Calculated properties

formula & symmetry & method & crystal density [g/cm³] & E_hull (compound itself excluded from the hull) [meV/atom] & cohesive energy Ec [eV atom⁻¹] \\
\hline
K2NiP2 & #63 & r2SCAN+rVV10 & 2.77 & -31 & 3.35 \\